Calculated properties

Task: estimate the r2SCAN+rVV10 result for the reaction Ga(C2H5)3(g) → Ga(C2H5)2* + C2H5* (dissociative adsorption; Ga(C2H5)2 goes to the In adatom and C2H5 to the In rest atom) at an adatom and the nearest rest atom (bare In and bare In) on clean InN(0001) surface with indium adatoms in a (2×2) arrangement (1.30 nm² cell).
Answer: d(Ga–In) at the TS (bond formed) 2.81 angstrom, d(C–In) at the TS (bond formed) 2.39 angstrom, transition-state interatomic distance of the Ga–C bond broken in the reaction 2.26 angstrom and lower bound on ν‡ (imaginary mode, absolute value) 389 1/cm